Calculated properties

La2Mn3Cu9As7 (space group P-6) / r²SCAN / mean energy of the filled copper 3d states measured from the Fermi level: -3.62 eV / per-atom electron population of the occupied As(4s) states: 1.6 / mean energy of the filled arsenic 4s states measured from the Fermi level: -12.12 eV / per-atom electron population of the occupied As(4p) states: 4.2 / mean energy of the filled arsenic 4p states measured from the Fermi level: -4.27 eV
Cd2 La3 O14 Sb3 (space group R-3m) / r²SCAN / energy above the ground-state hull: 0.0 meV per atom / energy of cohesion: 5.18 eV atom⁻¹ / crystal density: 6.76 g/cm^3 / formation energy per atom including spin-orbit coupling: -2.383 eV atom⁻¹
uranium cobalt boride (U3Co7B2) (space group P63/mmc) / r²SCAN / elastic modulus c11: 344 GPa / elastic modulus c12: 107 GPa / elastic modulus c13: 123 GPa / elastic modulus c33: 332 GPa / elastic modulus c44: 75.6 GPa
Nb2MnIn intermetallic (space group P4/mmm) / r²SCAN (remark: metallic, and in good metals electrons carry most of the heat) / Pugh's ductility index (B/G): 2.23 / v_l: 5.14 km/s / speed of sound (transverse waves): 2.72 km/s / average sound speed v_avg: 3.04 km/s / Debye temperature θ_D: 345 K / minimum phonon thermal conductivity: 0.86 W/(m·K)
Pt7Cu2 intermetallic (space group P-31m) / r²SCAN / colour parameter L*: 88 / a*: 1 / b* (CIELAB color): 4 / CIELAB chroma C*: 4
LaPt2In3 intermetallic (space group P6/mmm) / r²SCAN / ε_2 at 3 eV excluding the intraband (Drude) term: 12 / ε_2 at 5 eV excluding the intraband (Drude) term: 7.8
Mg2ZrAl intermetallic (space group P4/mmm) / r²SCAN / density of states at the Fermi energy: 0.40 per eV per atom
ScCoZn intermetallic (space group Pnma) / r²SCAN / formation enthalpy: -0.2 eV atom⁻¹